Computed values

According to r2SCAN + harmonic transition-state theory, migration of the O interstitial in Ni2Si (Pnma) ([001] direction, where diffusivity is lowest) (remark: not checked against measurements) has a log10 of the diffusion coefficient in m²/s at 100 °C of -24.9, a log10 of the diffusion coefficient in m²/s at 400 °C of -16.8, a log10 of the diffusion coefficient in m²/s at 800 °C of -13.0, a diffusion Ea (local Arrhenius slope, 400 °C) of 1.34 eV and a log₁₀[D₀/(m² s⁻¹)] at 400 °C of -6.7.

At the ωB97M-V//ωB97X-D3(BJ) level, gaseous W(PF3)⁻ (anion of: (trifluorophosphine)tungsten) (remark: a ground state's spin is unsure) shows a multiplicity of the electronic ground state of 2.

At the r2SCAN+rVV10 level, the etch step *MoCl2 + *Cl → MoCl3(g) (the Mo is an adatom, and takes Cl from the terrace) on (110) surface of molybdenum carrying 0.9 Cl per nm² on the terrace (1.12 nm^2 surface supercell) (remark: other bonds change too) shows a Mo-Cl separation at the saddle point (bond formed in the reaction) of 2.43 Å, a Mo–Cl separation at the saddle point (shortest of 3 bonds broken in the reaction) of 3.43 Å, a Mo–Cl separation at the saddle point (longest of 3 bonds broken in the reaction) of 5.02 Å and a lower bound on the imaginary-mode wavenumber of the transition state of 81 cm⁻¹.

According to optB88-vdW//r2SCAN+rVV10, the reaction [C4H8O]H* + Hf(NMe2)4 → [C4H8O]Hf(NMe2)3* + HNMe2 (Hf(NMe2)4 = tetrakis(dimethylamido)hafnium) at a full inhibitor layer of butanal (bound by butanal + H* → C4H9O*; 3.0 per nm²) on monoclinic ZrO2(-111), hydroxylated (4.5 bridging OH per nm²) (simulation cell cross-section 1.33 nm²) (remark: not checked against measurements; the top may be a constrained point on the way into the layer) has an apparent barrier (transition state vs. separated reactants) of -0.22 eV.

At the HSE06-D3//r2SCAN+rVV10 level, AlEt3 adsorbed on hydroxylated hexagonal La2O3(0001), with 10.0 OH per nm² (molecular adsorption, coverage 0.83 nm⁻²) (remark: not checked against measurements; one of several forms of this termination; counts from the monomer, though the vapour can be largely dimers; the surface is metastable, as it has a lower form) shows an adsorbate binding energy Eb (more negative = stronger binding) of -2.67 eV.

According to DFT-PBEsol, the band of the symmetric C-H stretch of CH3 bonded to Si (3 modes per cell) at the reacting site after the step Si-H* + SiMe3Cl → Si-SiMe3* + HCl on Si(100)-(2×1):H with one H bonded to each Si of every dimer (supercell cross-section 1.2 nm²) (remark: the product may have lower forms) has an intensity-weighted harmonic frequency ΣI_iω_i/ΣI_i of 2941 cm⁻¹.

According to DD-RSH-CAM + a hydrogenic model with r2SCAN's band mass, a Ta interstitial in rock-salt PbS (remark: a lower state may be missing; spin-orbit coupling matters here, and is left out; less sure for a partly filled d or f shell; this method missed its lab check) has a (+/0) level relative to the valence band maximum of 0.59 eV and a (+/0) level's depth below the conduction band minimum of 0.00 eV.

At the r2SCAN+rVV10 level, Ta(NMe2)5 adsorbed on bare CoSi2(111), ending in a Si-Co-Si trilayer (coverage 0.91 per nm², reacted: split into TaC8H24N4 (on Co and Si) and C2H6N (on Si), 1 Ta-N bond opened) (remark: not checked against measurements; other products may be lower) shows an energy of reactive adsorption from the gas phase, negative for exothermic adsorption of -1.52 eV.